DFT results

ZrTa2C2(011) [Immm] / r2SCAN / specific surface energy 2.73 J/m²